Calculated properties

Formula, Space group, Case, Method, Remark, Surface energy [J/m2]
Cd2SiO4, R-3, (3-1-21) surface, r²SCAN, perhaps lowered by a distortion, 1.0
Gd₃Pd₂In₃, P6̄2m, (202̄1) facet, r²SCAN, -, 1.1
Ti₄AlC₃, P6₃/mmc, (101̄1) facet, LDA, -, 2.6
Cs2RuO4, Pnma, (101) surface, r2SCAN+rVV10, -, 0.3
PtHfTe4, Pmn21, (010) surface, r2SCAN+D4, -, 0.5
Cr3Si-type V₃Ge, -, (100) facet, r²SCAN, -, 2.3
C₃S₂, Cmce, (113) facet, r2SCAN+rVV10, -, 0.1
TcSb2, Pnnm, (110) surface, r²SCAN, -, 0.8
Zr2TlN, P63/mmc, (10-11) surface, r²SCAN, -, 1.5
TbMnO₃, Pnma, (201) facet, r²SCAN, may be polar, 1.4
Ni₄B₃, C2/c, "(001) facet, without spin polarization", r²SCAN, -, 2.1
Pd₇B₃, P6₃mc, (213̄1) facet, RPBE, -, 1.2
HfMnFe₄, F4̄3m, (210) facet, r²SCAN, -, 2.4
HfOsAs, F4̄3m, (100) facet, r²SCAN, -, 1.6
ZnIn₂O₄, P4₁22, (211) facet, r²SCAN, may be polar, 1.4
Sr₂NiGa, R3m, "(0001) facet, without spin polarization", r²SCAN, -, 0.3
TiV4W, C2/m, (110) surface, r²SCAN, -, 2.8
Bi₄O₄Se₃, Amm2, (102) facet, r²SCAN, -, 0.4
Ag3GeTe4, I-42m, (213) surface, r2SCAN+rVV10, -, 0.5
MnFeGe, P-3m1, (11-20) surface, r²SCAN, -, 1.4
AgCuGa₂Te₂Se₂, C2, (111̄) facet, r2SCAN+rVV10, -, 0.5
HfVSi, P4/nmm, (112) facet, r²SCAN, -, 2.6
Y₂Cu₂Ag, Cmmm, (041) facet, r2SCAN+rVV10, -, 1.3
Ti4PdCu, Cmmm, (001) surface, r²SCAN, -, 2.1